First-principles data

formula  symmetry  case  method  remark  result
bare (10-10)-oriented GaN surface  -  ordered monolayer of the carboxylic acid C5H10O2 (R-COOH → RCOO* + H*, R = butyl, H* on a surface anion), molecules packed at 3.04 per nm², 1 to a cell  BEEF-vdW on rev-vdW-DF2 geometries  this kind of calculation missed its lab check; such changes were mostly too negative  work function shift ΔΦ on coating (vacuum-level step, excluding band bending) -1.30 eV
indium zinc oxide (amorphous, 1 In per 1 Zn)  -  O atom (bonded to 2 In and 2 Zn; 3.59 Å from the defect) at an O vacancy holding one H (charge +1; as H on metal; the missing O was bonded to 3 In and 1 Zn; nearest metals Zn at 1.8 Å, In at 2.2 Å, In at 2.3 Å, In at 2.8 Å and In at 2.9 Å)  LAK on r²SCAN geometries  such values missed their lab check; a learned potential made the glass  ¹⁷O quadrupole coupling C_Q (eQV_zz/h) 1.57 MHz
reactant complex of the gas-phase protolysis Al(CH3CH(CH3)O)(CH3)(OH) + H2O → Al(CH3CH(CH3)O)(OH)2 + CH4  -  S = 0  ωB97X-D3(BJ)  -  length of the Al–C bond that is cleaved in the reaction 1.96 angstrom; Mayer bond order (MBO) of the Al–C bond cleaved during the reaction 1.08; length of the H–O bond that is cleaved in the reaction 0.97 angstrom; Mayer bond order (MBO) of the H–O bond cleaved during the reaction 0.95; d(Al–O) for the bond formed by the reaction 2.01 angstrom; MBO(Al–O) for the bond formed during the reaction 0.50
4H-SiC  -  antisite silicon on the carbon sublattice paired with titanium incorporated on the silicon sublattice, 4H polytype, charge +3, spin 1/2, on the quasi-cubic site of C and the quasi-cubic site of Si, about Cs symmetry, nucleus: Si with 4 C at 1.85 to 1.92 Å, 2.81 Å from the atom with the most spin, mean of 2 alike  r²SCAN on HSE06 geometries  the ground state is unsure  atomic spin population (Voronoi partitioning) 0.002 electrons
beta-Si3N4  -  carbon incorporated on the silicon sublattice paired with titanium incorporated on the silicon sublattice, charge -3, spin 1/2, about C1 symmetry, nucleus: Si with 4 N at 1.70 to 1.76 Å, 2.95 Å from the atom with the most spin  r²SCAN on HSE06 geometries  -  atomic spin population (Voronoi partitioning) 0.002 electrons
gallium zinc oxide (amorphous, 1 Ga per 1 Zn)  -  Zn atom (neighbours O at 1.86, 1.88 and 1.89 Å; nearest metal Zn at 2.98 Å; 2.13 Å from the defect) at an O vacancy (charge +2; the missing O was bonded to 4 Zn; nearest metals Zn at 1.8 Å, Zn at 2.1 Å, Zn at 2.4 Å, Zn at 2.5 Å and Ga at 3.0 Å)  r2SCAN meta-GGA  such values missed their lab check; a learned potential made the glass  ⁶⁷Zn C_Q 55.2 MHz; electric field gradient asymmetry parameter 0.33
charge-compensated Al/Gd co-doped polar orthorhombic Hf0.5Zr0.5O2 (Pca2_1) with Al on 3.12% and Gd on 3.12% of cation sites and vacancies on 1.56% of O sites  -  stress-free, one Hf15Zr15AlGdO63 SQS, monodomain, 1 = long axis, 3 = polarization direction with fluorite as the nonpolar reference  DFT (PBEsol)  not checked against measurements  C44 77 GPa; C55 73 GPa; C66 110 GPa
zircon (ZrSiO4)  -  fluorine incorporated on the oxygen sublattice paired with a vacant oxygen site, charge 0, spin 1/2, about Cs symmetry, nucleus: Zr with 7 O at 2.10 to 2.29 Å, 3.01 Å from the atom with the most spin  HSE06 hybrid DFT  not checked against measurements; this charge is never the stable one  e²qQ/h (⁹¹Zr) -29.4 MHz; asymmetry parameter η 0.52
amorphous GeSe2  -  one CH4 molecule, at one cell's lowest site, centred 3.45 Å from the nearest atom of the undisturbed glass, closest contact H to Se 2.98 Å, at rest  r²SCAN+rVV10  a learned potential made the glass  7th highest harmonic frequency of the guest (host atoms fixed) 1310 cm-1; 8th highest harmonic frequency of the guest (host atoms fixed) 1300 cm-1; 9th highest harmonic frequency of the guest (host atoms fixed) 1300 cm-1; 10th highest harmonic frequency of the guest (host atoms fixed) 210 cm-1; 11th highest harmonic frequency of the guest (host atoms fixed) 170 cm-1; 12th highest harmonic frequency of the guest (host atoms fixed) 130 cm-1
AlAs (F-43m) with Ge on 6.25% of the Al sites (1.4×10²¹ cm⁻³)  -  periodic array of neutral dopants, at the undoped r2SCAN lattice, no spin-orbit coupling  TASK on r²SCAN geometries  not checked against measurements  calculated average energy of the spin-majority Ge s gap state, referenced to the valence-band maximum 1.98 eV; calculated E_min − E_VBM of the majority-spin Ge s in-gap band 1.75 eV; calculated top of the majority-spin Ge s level in the gap above the valence band edge 2.08 eV; occupation of the Ge s level in the gap, majority spin 98 %; fraction on the germanium atom of the majority-spin Ge s level in the gap 31 %
polar orthorhombic HfO2  Pca21  tantalum incorporated on the hafnium sublattice paired with yttrium incorporated on the hafnium sublattice, charge +1, spin 1/2, about C1 symmetry, nucleus: Hf with 7 O at 2.05 to 2.21 Å, 2.15 Å from the atom with the most spin  DD-PBE0 on HSE06 geometries  the electron may be partly the host's own; the isotropic part lacks core polarization  isotropic hyperfine coupling constant of ¹⁷⁷Hf -20.0 MHz; ¹⁷⁷Hf anisotropic hyperfine parameter b (A∥ = a + 2b) 0.67 MHz
elementary step CH3CH(CH3)OH* → CH3CH(CH3)O* + H* on the Ru(0001) surface precovered by 3.1 Me-amd nm⁻²  -  1.59 nm² cell, Me-amd: N,N'-dimethylacetamidinate  optB88-vdW//rev-vdW-DF2  the same calculation in rev-vdW-DF2 missed its lab check on clean surfaces' barriers; it binds differently on the clean surface; the clean surface's cell may differ in width  ETS(covered) − ETS(clean), both relative to the gas phase 0.48 eV
gaseous Co(CO)3(NO)  -  name: tricarbonyl(nitrosyl)cobalt  binary-encounter-Bethe (BEB) theory on G0W0 levels//ωB97X-D3(BJ)  not checked against measurements; spin-contaminated  electron collisional ionisation rate coefficient in a Maxwellian plasma with kT_e = 2 eV 3.9e-16 m³/s; electron collisional ionisation rate coefficient in a Maxwellian plasma with kT_e = 3 eV 2.6e-15 m³/s; electron collisional ionisation rate coefficient in a Maxwellian plasma with kT_e = 5 eV 1.6e-14 m³/s; electron collisional ionisation rate coefficient in a Maxwellian plasma with kT_e = 10 eV 8.7e-14 m³/s
gallium zinc oxide (amorphous, 1 Ga per 5 Zn)  -  Zn atom (bonded to 3 O; to 4 O without the defect; 3.44 Å from the defect) at interstitial H (charge -1; as H on metal; nearest metals Zn at 1.7 Å, Zn at 1.7 Å, Ga at 2.9 Å, Zn at 3.2 Å and Zn at 3.2 Å)  r2SCAN meta-GGA  such values missed their lab check; a learned potential made the glass; usually not the lowest form at this charge  ⁶⁷Zn C_Q 47.4 MHz; electric field gradient asymmetry parameter 0.21
an O vacancy near the interface of Al2O3 on As-terminated In0.5Ga0.5As(001)  -  1.8 Å into the amorphous Al2O3 from interface 1, the upper As-terminated (001) face of In0.5Ga0.5As against Al2O3  r2SCAN meta-GGA  one site in one model; one charge is only metastable; the glass itself may hold the carrier; the same calculation in HSE06 missed its lab check  Fermi level position above the In0.5Ga0.5As VBM where the stable charge state changes between 0 and -1 0.98 eV; Fermi level position above the In0.5Ga0.5As VBM where the stable charge state changes between 0 and -2 0.88 eV; Fermi level position above the In0.5Ga0.5As VBM where the stable charge state changes between -1 and -2 0.78 eV
gas-phase oxidative addition Ir(hfac)(CO)2 + CH3OH → IrH(CH3O)(hfac)(CO)2  -  hfac: hexafluoroacetylacetonate  ωB97X-D3(BJ)  -  ΔS of reaction at 1 bar and 298 K -171.2 J/(mol K); ΔZPE of reaction 0.3 kJ/mol